Computed values

ωB97X-D3(BJ) predicts that gaseous CF3CH2OCF2CHF2⁺ (doublet, cation of: 1,1,2,2-tetrafluoroethyl 2,2,2-trifluoroethyl ether) has a total Hirshfeld charge of the CH moiety of 0.34 e, a min. Hirshfeld spin on one F atom of 0.00, a maximum Hirshfeld Nα − Nβ on one F atom of 0.10, a lowest Hirshfeld spin population on one C atom that bears no H of 0.00, a highest Hirshfeld spin population on one C atom that bears no H of 0.18 and a Hirshfeld spin population on the CH2 group of 0.01.
r2SCAN+rVV10 gives charge-compensated La-doped tetragonal Hf0.5Zr0.5O2 (P42/nmc) with La on 6.25% of cation sites and vacancies on 1.56% of O sites (clamped to the polar phase's (001) plane at -1% biaxial strain, in its own lowest orientation, one quasi-random Hf15Zr15La2O63 cell) (remark: this method missed its lab check) a ΔE relative to the polar Pca2_1 film of 22.4 meV per formula unit.
PBE0-D3(BJ)/SMD//B3LYP-D4 gives SiH2(SiH3)-SiH3 + HO2⁻ (aqueous Si–Si cleavage, O–O bond retained, Si cluster model) (3 further explicit waters, etchant at 1 mol/L, associative path) (remark: this method missed its lab check; in ωB97M-V/SMD it lies below a neighboring minimum, so is no barrier from that side) a G(TS3, H transfer) − G(isolated reactants) at 25 °C of 58.9 kJ mol⁻¹.
LAK ΔSCF on r2SCAN geometries predicts that the O atom (of those within 4 Å) whose 1s level changes most at an O vacancy holding one H (charge +1) in amorphous multicomponent oxide with In, Ga and Zn cations in a mole ratio of 4:2:3 (remark: not checked against measurements; a learned potential made the glass; without the cell's charged background, about 0.2 eV higher per unit of positive charge; some sites include a lasting rearrangement of the glass) has a mean O 1s core-level binding-energy shift over 18 sites (relative to the O mean in the defect-free film) of 0.19 eV, an Eb(O 1s, lowest of 18 sites) − Eb(O 1s, defect-free film mean) of -0.35 eV and an O 1s core-level shift (CLS) from the mean O 1s BE of the defect-free film, maximum across 18 sites of 0.75 eV.
DFT-r2SCAN predicts that wurtzite-type AlN with scandium substituted on 33.3% of the cation sites ((0001) film at +3% biaxial strain, one quasi-random Al32Sc16N48 cell, single domain) (remark: not checked against measurements; functionals disagree widely) has a clamped-film piezoelectric coefficient d33,f along the film normal of 24.74 pm/V.
HSE06 ΔSCF gives a Ga atom (bonded to 4 N at 1.89 to 2.20 Å; 2.0 Å from the defect's centre; 3.2 Å into the GaN from the interface at the N face (000-1) of GaN) at interstitial H (charge +1; 5.2 Å into the GaN from the interface at the N face (000-1) of GaN) in a stack of SiO2 on the polar faces of GaN (remark: atoms' shifts narrowly missed their lab check; one small model of the interface) a Ga 2p core-level shift (CLS) referenced to the same atom in the defect-free cell of 1.04 eV.
scalar-relativistic LDA predicts that an isolated neutral Mo–Sn atom pair (lowest electronic state found, spin-unrestricted) (remark: unlike r2SCAN's) has a 2M_S at R = 0.4 Å of 0.00, a 2M_S at R = 0.45 Å of 0.00 and a 2M_S at R = 1.5 Å of 2.
CCSD(T)//ωB97X-D3(BJ) predicts that gaseous Se(SiH3)Cl (name: chloro(silyl)selenium) (remark: not checked against measurements) has an IE_v of 9.25 eV, an adiabatic ionization energy of 9.00 eV, an electron affinity (vertical) of 0.51 eV, an EA (adiabatic) of 1.90 eV and an anion VDE of 3.26 eV.
r2SCAN-D4//ωB97X-D3(BJ) gives the gas-phase dissociative electron attachment e⁻ + Al(iBu)Cl2 → AlCl2 + iBu⁻ (remark: not checked against measurements) a minimum energy thermochemically required for the reaction at 0 K of 3.20 eV.
B2GP-PLYP-D3(BJ)//ωB97X-D3(BJ) gives the gas-phase dissociation MoOCl(NEt2) → MoOCl + NEt2 (remark: not checked against measurements; a ground state's spin is unsure) a BDE(0 K) of 3.53 eV.
ωB97M-V/SMD//B3LYP-D4 gives the aqueous cleavage of the Si-O bond of Si(OH)3-OPO(OH)2 (a cluster model of phosphosilicate glass) by water (helped by H3PO4) (3 further explicit waters, etchant at 1 mol/L, associative path) (remark: this method missed its lab check; the change with temperature is unreliable) a ΔG‡(80 °C, largest rise from reactants or any earlier minimum) of 46.3 kJ mol⁻¹, a log10 of the Eyring rate constant per bond (s⁻¹) at 80 °C and 1 M etchant of 6.0, a ΔG‡(160 °C, largest rise from reactants or any earlier minimum) of 66.2 kJ mol⁻¹ and a log10 of the Eyring rate constant per bond (s⁻¹) at 160 °C and 1 M etchant of 5.0.
r2SCAN with semicore states gives a Ga atom (bonded to 4 O at 1.79 to 1.94 Å) in low-density a-InGaZnO4 (ρ = 4.75 g/cm³) (defect-free, quenched sample 5) (remark: such values missed their lab check; a learned potential made the glass; the sign means little, as η is near 1) a C_Q(⁷¹Ga) of 24.7 MHz.
rev-vdW-DF2//r2SCAN+rVV10 gives the reaction Ga(acac)* + F* + Sn(acac)2(g) → Ga(acac)2* + SnF(acac)(g) at a top Ga atom (originally bonded to 5 F) on five-coordinate site of GaF3(01-12) (2.01 nm² cell) (remark: not checked against measurements; a state may be metastable) a reaction energy of the ligand's uptake of 0.11 eV.
LAK on r2SCAN geometries predicts that an O atom (neighbours In at 2.05 Å (which has 5 O), In at 2.09 Å (5 O), In at 2.17 Å (6 O); 2.53 Å from the defect) at an O vacancy holding one H (charge +1; as H on metal; the missing O was bonded to 4 In; nearest metals In at 2.1 Å, In at 2.2 Å, In at 2.2 Å, In at 2.4 Å and Zn at 3.5 Å) in amorphous In-Zn-O with In:Zn = 1:1 (remark: such values missed their lab check; a learned potential made the glass) has a ¹⁷O quadrupolar coupling constant C_Q of -3.23 MHz and an EFG tensor asymmetry of 0.48.
DFT-HSE06 gives an O vacancy near the interface of amorphous Al2O3 on amorphous In3GaZn2O8 (4.2 Å into the amorphous In3GaZn2O8 from interface 2, at a site bonded to 3 In, Fermi level at the VBM of amorphous In3GaZn2O8, against O2 molecules) (remark: one site in one model; not checked against measurements) a ΔHf (q = +1) of 1.45 eV and a ΔHf (q = 0) of 3.42 eV.
rev-vdW-DF2 predicts that H2 adsorbed on Al-terminated θ-CuAl2(001) precovered with 9.6 Cl per nm² (1.46 nm² cell) (remark: the surface itself rearranges; the layer has a lower arrangement that the search missed; may include a further rebuilding of the surface) has a net Bader charge of the adsorbate of 0.00 e, a ΔWF on adsorption of 0.04 eV and a highest adsorbate normal-mode frequency (harmonic approximation) of 4272 cm⁻¹.
r2SCAN with semicore states predicts that an O atom (bonded to 2 Ga and 1 Zn at 1.77 to 1.91 Å) in amorphous In-Ga-Zn oxide (In:Ga:Zn = 1:3:6) (defect-free, quenched sample 4) (remark: such values missed their lab check; a learned potential made the glass) has a ¹⁷O quadrupolar coupling constant C_Q of 4.88 MHz.
HISS predicts that a Si dangling bond (backed by three Si, a centre of the Pb family) near the interface of Si4O5N2 on (001) silicon (0.9 Å into the Si from interface 1, total charge 0, reaction: Si• + H2 → Si-H + H) (remark: one path at one site in one model; the released atom ends up bonded, not free; the same calculation in HSE06 missed its lab check) has a reverse barrier of 0.42 eV.
B2GP-PLYP-D3(BJ)//ωB97X-D3(BJ) gives the gas-phase dissociative ionization e⁻ + WOCl4(PMe3) → WCl4(PMe3)⁺ + O + 2 e⁻ (remark: not checked against measurements) a minimum energy thermochemically required for the reaction at 0 K of 13.11 eV.
PBE0-D3(BJ)//ωB97X-D3(BJ) predicts that the gas-phase dissociative ionization e⁻ + SnF4(thf) → SnF3(thf)⁺ + F + 2 e⁻ (thf: tetrahydrofuran) (remark: not checked against measurements) has a minimum energy thermochemically required for the reaction at 0 K of 12.03 eV.
r2SCAN+rVV10 gives Hf(NMe2)4 adsorbed on θ-TaN(0001), with a full layer of NH in the places of the next N (coverage 1.12 per nm², intact) (remark: an idealized termination) a net Bader charge of the adsorbate of 0.01 e and an adsorbate-induced work-function shift, Δφ of 0.03 eV.
r2SCAN+rVV10 gives one adsorbed Al atom on an Au(111) substrate a shortest interatomic distance to Au at the equilibrium adsorption site (lowest in energy) of 2.47 Å, a height h at the preferred adsorption site, above the top atom of the clean surface of 1.73 Å, a QTAIM (Bader) charge at the minimum-energy site of 1.32 e, an adatom local spin magnetic moment, magnitude, by Hirshfeld analysis at the energetically most favorable site of 0.00 μ_B and a relative energy of the hcp site with respect to the fcc site of 0.018 eV.
ωB97M-V//ωB97X-D3(BJ) gives the reaction CoCl⁺(g) → Co(g) + Cl⁺(g) (remark: not checked against measurements; the double hybrid and the other functionals disagree) a 0 K dissociation energy of 8.40 eV.
one-shot HSE06 on r2SCAN+rVV10 orbitals and geometries predicts that an unsupported 2-cation-layer (111) slab cleaved from ferroelectric o-HfO2 (Pca21) (polar axis c, with 4 H2O taken up on each face and 1 × (H⁺ taken off on the positive face and H⁺ added on the negative face) per 45 Å² cell) (remark: not checked against measurements; some molecules are loosely bound and turn easily; sensitive to the arrangement of H; the k-mesh can miss a band edge) has an electron affinity from the bulk CBM at the positive polar surface of 0.65 eV and a depth of the bulk conduction band minimum below the vacuum level of the negative polar face of -0.38 eV.